HSE03 gives an atomically thin sheet of Ga2Te2ClI (isotropic in-plane strain of +1.5%) a theoretical minimum direct band gap of 2.467 eV.